Computed values

With HSE06, we obtain for tetragonal CuZn2AlS4 [No. 121] a volume of 19.3 Å³ per atom.
Measurements on SnO2 (P42/mnm) find a thermal conductivity of 55 W/(m K) (rutile, in the basal plane). With r²SCAN, we obtain for rutile tin dioxide [No. 136] (temperature: 300) a lattice thermal conductivity in its best direction at 300 K by the Boltzmann equation in r2SCAN of 59.81 W/(m K), a mean lattice thermal conductivity with one isotope of each element at 300 K by the Boltzmann equation in r2SCAN of 48.69 W/(m K), a share of the heat-carrying phonons' scattering that is by four-phonon collisions at 300 K by the Boltzmann equation in r2SCAN of 3.9 %, a free path beyond which half of the heat is carried at 300 K by the Boltzmann equation in r2SCAN of 80.1 nm, a lattice thermal conductivity along a at 300 K by the Boltzmann equation in r2SCAN of 39.21 W/(m K) and a lattice thermal conductivity along b at 300 K by the Boltzmann equation in r2SCAN of 39.21 W/(m K).
With r²SCAN, we obtain for La-123 (La-123) a calculated band gap of 0.00 eV.
With PBEsol, we obtain for rhombohedral Ca2Pt3In [No. 166] a volume of 19.5 Å³ per atom.
Calculations on monoclinic CsEr2TaW2O12 [No. 15] with PBE0 (remark: 4f levels left out) yield a calculated band gap of 6.52 eV.
Calculations on monoclinic TlBi [No. 11] with r²SCAN yield a density of 10.69 g/cm³, an energy above competing phases of 35 meV/atom, a cohesive energy of 2.17 eV/atom and a states at Fermi level of 0.45 per eV per atom.
With HSE06, we obtain for monoclinic HfTi2SnO7 [No. 8] a calculated least direct gap of 2.88 eV.
With r²SCAN, we obtain for hexagonal Fe3Ga2Sn [No. 187] a net moment of 0.00 μB per atom.
With r²SCAN, we obtain for tetragonal ZnGa2GeN4 [No. 121] a net moment of 0.00 μB per atom.
Calculations on the monoclinic AgCdBS3(110) surface [No. 9] with r2SCAN+rVV10 (remark: perhaps lowered by a distortion) yield a surface energy of 0.67 J/m².
With a learned potential, harmonic, on a structure that the potential relaxed and DFT didn't, we obtain for monoclinic LiC5 [No. 12] a lowest optical phonon at Γ (negative if imaginary) by a learned potential of 205 cm⁻¹, a highest phonon at Γ without the LO shift by a learned potential of 1441 cm⁻¹, a lowest phonon among the waves that double the cell (negative if imaginary) by a learned potential of 81 cm⁻¹, a most imaginary phonon (negative, or 0 if there is none) by a learned potential of 0 cm⁻¹, a top of the phonon spectrum by a learned potential of 1476 cm⁻¹ and a mean phonon frequency by a learned potential of 774 cm⁻¹.
Calculations on orthorhombic CoMoTeO6 [No. 18] with r2SCAN+U+rVV10 yield a density of 5.44 g/cm³ and an energy above competing phases of 12 meV/atom.
With HSE06, we obtain for Li2MgSiO4 [I-4] a calculated band gap of 6.82 eV.
Calculations on α-BiB3O6 [C2] with HSE06 with spin-orbit coupling yield an excess of the least direct gap over the band gap with spin-orbit coupling in HSE06 of 0.13 eV, a valley splitting of the valence edge in HSE06 of 57 meV and a share of Rashba's pattern in the conduction edge's spins in HSE06 of 5 %.
With perturbation theory (r2SCAN), we obtain for tetragonal AuAlGeSe4 [No. 82] (temperature: 600, bands: hse06, carriers: holes, doping: 19) an electronic permittivity, as AMSET was given it of 8.6.
Calculations on GaTh3N5 [P4/ncc] with r2SCANh yield a calculated least direct gap of 3.09 eV, a calculated band gap with spin-orbit coupling of 3.02 eV, a density of 10.32 g/cm³ and an energy above competing phases of 54 meV/atom.